Calculated properties

crystal	space group	case	functional	remark	result
HfZr3Mo2Si4	Amm2	+2% biaxial strain in the (001) plane, other dimensions held	HSE12	-	computed band gap 0.0 eV
CaPdSn	P2_1/c, monoclinic	-	DFT-r2SCAN	doubtful: this method may have relaxed the cell to another structure than the given one	near-Fermi-level density of states (DOS, window half-width ≈ 0.4 eV) 0.351 states/eV per atom; G_VRH 13.42 GPa; VRH-averaged elastic modulus E 37.02 GPa
V2MoO8	P1	Cm order	mTASK	doubtful: a label or description may not fit the structure that was computed	computed band gap 1.0 eV
Ca2PdAu3In2	P3m1, trigonal	(0001)-plane biaxial strain: -1%	DFT-HSE06	-	computed band gap 0.0 eV